BaCuZn4 [C2/m] by DFT (r2SCAN) -> bulk modulus K 42 GPa
AsPd4 [P-42_1c] by DFT (r2SCAN) -> elastic shear modulus 34.3 GPa, elastic modulus (E) 96.1 GPa, lateral contraction ratio ν 0.40, density ρ 10.7 g cm⁻³, modulus of hydrostatic compression 162 GPa, universal anisotropy index A^U 0.23
C15H12N4OS [P-1] by r2SCAN+rVV10 -> B/G ratio 2.50, longitudinal wave velocity 3.73 km s⁻¹, S-wave velocity VS 1.90 km s⁻¹, mean sound speed 2.13 km s⁻¹, θD 301 K, minimum lattice thermal conductivity κ_min 0.94 W/m·K
CoGa2Hf3Zr3 [P-62m] by DFT (r2SCAN) -> net magnetic moment μ 0.1 μ_B/atom
BaPd2Si [Pnma] by DFT (r2SCAN) -> EFG Vzz (Ba) -9.44 ×10²¹ V/m², Ba quadrupolar asymmetry parameter ηQ 0.17, absolute value of the nuclear quadrupole coupling constant of barium 53.9 MHz, highest pure quadrupole resonance frequency of barium 27.1 MHz, EFG Vzz (Si) -1.29 ×10²¹ V/m², Si quadrupolar asymmetry parameter ηQ 0.43
Y4Mg3Ru2 [P2/m] by DFT (r2SCAN) -> elastic stiffness constant C11 76.0 GPa, elastic stiffness constant C12 45.0 GPa, elastic stiffness constant C13 31.6 GPa, elastic stiffness constant C22 79.2 GPa, elastic stiffness constant C23 37.9 GPa, elastic stiffness constant C33 72.5 GPa
AlNb2Ru5Si2 [P4/mbm] by DFT (r2SCAN) -> DOS at EF 0.27 per eV per atom
Ru2W [C2/m] by DFT (r2SCAN) -> shortest W–Ru distance 2.61 Å
IrSnTa6 [Pm-3] by DFT (r2SCAN) -> occupation n_5d per Ta atom 4.1, EF-referenced center of mass of the occupied Ta 5d partial DOS -2.41 eV, occupation n_5d per Ir atom 7.7, EF-referenced center of mass of the occupied Ir 5d partial DOS -3.57 eV, occupation n_5s per Sn atom 1.2, EF-referenced center of mass of the occupied Sn 5s partial DOS -9.13 eV
B2SiTi5 [I4/mcm] by DFT (r2SCAN) -> 400–700 nm absorption cross section per volume of a sphere in water in the small-particle limit 14 μm²/μm³, 700–1350 nm absorption cross section per volume of a sphere in water in the small-particle limit 5.6 μm²/μm³
C18H12F4MnN2O6 [P-1] by r2SCAN+rVV10 -> calculated Eg (direct) 1.30 eV
Rh3Pb2S2 [R-3m] by DFT (r2SCAN) -> DOS at EF 0.50 per eV per atom